- SrLaAlTiO<sub>6</sub> [F-43m]: r²SCAN modulus of rigidity 125 GPa, E 310 GPa
- Ti<sub>2</sub>NbC<sub>2</sub>N [P6<sub>3</sub>/mmc]: GGA-PBEsol modulus of rigidity 208 GPa, E 506 GPa
- MgFe2PdO6 [Pna21]: r2SCAN+U modulus of rigidity 54 GPa, E 143 GPa
- MnOsAl3 [I4mm]: r²SCAN modulus of rigidity 95 GPa, E 234 GPa
- Ca<sub>2</sub>Tc<sub>6</sub>Zn<sub>7</sub> [P31m]: r²SCAN modulus of rigidity 25 GPa, E 70 GPa
- Fe<sub>4</sub>CoNi [P-3m1]: r²SCAN modulus of rigidity 88 GPa, E 229 GPa
- Zr<sub>8</sub>B<sub>12</sub>SeS [P-6m2]: r²SCAN modulus of rigidity 193 GPa, E 446 GPa
- BiCuO<sub>2</sub> [C2/c]: r2SCAN+U modulus of rigidity 14 GPa, E 36 GPa
- MgHg2ZnTe4 [I-42m]: r2SCAN+rVV10 modulus of rigidity 15 GPa, E 41 GPa
- ScNi<sub>2</sub>B<sub>2</sub>C [Cmcm]: r²SCAN modulus of rigidity 85 GPa, E 223 GPa
- Li2VO3 [C2/c]: r2SCAN+U modulus of rigidity 48 GPa, E 122 GPa
- YBiHf<sub>2</sub>O<sub>7</sub> [Cc]: r²SCAN modulus of rigidity 71 GPa, E 169 GPa